Computed values

According to r2SCAN+rVV10, C2H6CuISe (P21/c) has a ΔEf of -0.16 eV atom⁻¹.
At the r2SCAN+U+rVV10 level, Tl2MnCl5 (Cm, no. 8) shows an electron effective mass mn* (density of states) of 3.9 m_0, an effective density of states in the conduction band at 300 K of 1.9e+20 cm^-3, an energy distance to the next-lowest conduction band with the same spin orientation of 2.99 eV, a separation between Ec↑ and Ec↓ of 2.28 eV, a hole effective mass mh* of 2.5 m_0 and a m*_DOS,h of 1.9 m_0.